- Co2Al5 [P63/mmc], Cd substituting for Al (next to 10 Al and 3 Co), 1 in 20: r2SCAN a 7.675 Å, c lattice constant 7.532 Å, ⟨d⟩ from the doped site to its 13 NNs 2.850 Å, ΔV/V (per-atom volumes) 1.355 %
- YAgS2(100) [P2/m], 13.0 Å film: SevenNet-0 (machine-learned potential) E_surf 0.28 J/m²
- SrAsP2 [P-1]: r2SCAN bulk modulus 48 GPa
- InAl7P6As2 [Cm]: HSE06 a 25.83 Å, lattice constant b 3.940 Å, c lattice constant 6.827 Å
- LaZnSi(11-20) [P6_3/mmc], 6.3 Å film: HSE06 electron work function 3.65 eV
- TaCo2Ni [P4/mmm]: r2SCAN a 3.658 Å, c lattice constant 3.539 Å
- Au3Ag7Zn [P3], Li substituting for Au, 1 in 9: HSE06 (remark: doubtful) density of states within about 0.4 eV of the Fermi energy 0.212 states/eV per atom
- Co2Ni7 [P-31m]: PBEsol (remark: without LO-TO splitting) ω_max(Γ) 283 cm^-1
- MgHg4Se5(100) [I-4m2], 8.7 Å film: AM05 (remark: doubtful: it includes the strain energy of another functional's geometry) E_surf 0.26 J/m²
- Ca3Ir4Sn4 [I-42m], antimony atom occupying a tin lattice site, 1 in 12: PBEsol density of states within about 0.4 eV of the Fermi energy 0.445 states/eV per atom
- Ba2CoMoO6 [Fm-3m]: r2SCAN (remark: doubtful: the cell's symmetry or starting geometry may have kept it from a lower structure) density of states within about 0.4 eV of the Fermi energy 0.323 states/eV per atom
- TiIrZnGa [F-43m]: WC electron effective mass m* 1.57 m0